Computed values

La3S4 (I-43d) by MS2 → orientation-averaged shear modulus G 28.2 GPa, E (polycrystalline average) 75.9 GPa, aggregate Poisson's ratio 0.347, elastic stiffness c11 115 GPa, elastic stiffness c12 66.1 GPa, elastic stiffness c13 66.1 GPa